First-principles data

Crystal & Symmetry & Method & Deformation potential Ξ of the conduction band [eV] \\
\hline
RuSi$_{2}$ & Cmce & strained cells' levels (r²SCAN, without spin-orbit coupling) & 2.5 \\